α-cristobalite SiO₂(101) surface with a single-silanol density of 4.9 nm⁻², reaction O-Cu(hfac)* + H2O → O-Cu(OH)* + Hhfac (co-reactant's ligand exchange; following O-H* + Cu(hfac)2 → O-Cu(hfac)* + Hhfac; the grafted Cu is bonded to one O of the surface), A = 1.63 nm² per surface cell by transition-state theory on RPBE//r²SCAN+rVV10 (remark: r2SCAN+rVV10 missed its lab check on barriers; a higher saddle may lie on the way) -> log10(rate/s⁻¹) per free site from the gas at 1 Torr, 100 °C -9.6, log10(rate/s⁻¹) per free site from the gas at 1 Torr, 200 °C -7.2, log10(rate/s⁻¹) per free site from the gas at 1 Torr, 300 °C -5.6, log10(rate/s⁻¹) per free site from the gas at 1 Torr, 400 °C -4.5, log10(k/s⁻¹) from the adsorbed state at 100 °C -2.9, log10(k/s⁻¹) from the adsorbed state at 200 °C 0.4